DFT results

r2SCAN molecular dynamics predicts that one impact of a neutral 50 eV Ar atom on pristine Si0.5Ge0.5(100) in the p(2×2) asymmetric-dimer configuration (incident along the normal, aimed at a point 0.1 Å from the highest Si atom, on a line that passes 0.10 Å from Si 0.9 Å below the top and 1.97 Å from Ge 3.1 Å below the top, slab at 0 K) (remark: one trajectory, not a mean) has a closest approach of the projectile to any Ge atom of 2.24 Å, a closest approach of the projectile to any Si atom of 1.33 Å, a greatest recoil energy of any of the slab's Si atoms of 40.64 eV and a greatest recoil energy of any of the slab's Ge atoms of 19.54 eV.